In0.6875Al0.3125P/InAs0.9375P0.0625 on InP(001) / HSE06 with spin–orbit coupling / conduction band offset ΔEc (positive if lower in In0.6875Al0.3125P): -0.861 eV / valence band offset ΔEv (positive if lower in InAs0.9375P0.0625): -0.585 eV / calculated band gap Eg of In0.6875Al0.3125P: 1.835 eV / calculated band gap Eg of InAs0.9375P0.0625: 0.388 eV
Ag (111)/In2O3 (110) (bixbyite structure) / r2SCAN+rVV10 (remark: this method failed a lab check: a work of adhesion's change between two substrates) / work of separation (WoS): 1.26 J/m² / adhesion work (no more than twice the surface energy of the metal): 1.26 J/m² / contact angle θ: 89 deg